First-principles data

When C$_{2}$NbV (P$\bar{6}$m2) (-4.5% equibiaxial strain in (0001), other strain components zero) is calculated with AM05, the net magnetic moment μ is 0.00 μ_B/atom.